DFT results

Q: What does r²SCAN+rVV10//rev-vdW-DF2 give for HfI4* dissociation to HfI3* + I* on the HfN(100) surface exposing both Hf and N (remark: the same calculation in rev-vdW-DF2 missed its lab check)?
A: The energy barrier for the surface reaction from the adsorbed initial state is 0.59 eV and the TS energy vs. gas-phase reactant is -4.91 eV.

Task: estimate the rev-vdW-DF2 result for hydrogen loss from adsorbed CH3OH (CH3OH* → CH2OH* + H*) on the Rh(111) slab carrying 1.9 preadsorbed C5H4Me groups per nm² (1.57 nm² surface supercell) (remark: this method missed its lab check on clean surfaces' barriers).
Answer: energy barrier for the surface reaction from the adsorbed initial state 0.60 eV and reverse activation energy relative to the separately adsorbed products 0.72 eV